Calculated properties

| Formula | System | Functional | Remark | Stable charge state at the VBM of amorphous La₂O₃ [e] | q at E_F = E_CBM of amorphous La₂O₃ [e] |
|---|---|---|---|---|---|
| extra O atom at an interstitial site near the amorphous La₂O₃/amorphous SiO₂ interface | 1.8 Å into the amorphous La2O3 from interface 1, bonded to 4 La at charge +2, bonded to 4 La at charge -2 | TASK | one site in one model; shallow levels aren't counted; includes a wider rearrangement of the stack; the defect moves or rebonds away from this site; its depth differs with its charge | 2 | -2 |